{"compound": "HfCl4 adsorbate on the (101) surface of α-cristobalite SiO2 bearing 2.4 Me3SiO– and 2.4 OH groups per nm²", "system": "non-dissociative adsorption, θ = 0.61 nm⁻²", "method": "r2SCAN+rVV10", "remark": "distant slab atoms move, so it may depend on the cell's size; one of several forms of this termination", "minimum Hf-O distance between adsorbate Hf and surface O [Å]": 2.27, "length of the shortest O-H···Cl H-bond, measured from the surface H atom to the acceptor [Å]": 2.36, "largest-magnitude change in Hf-Cl bond length on adsorption (signed) [Å]": 0.098}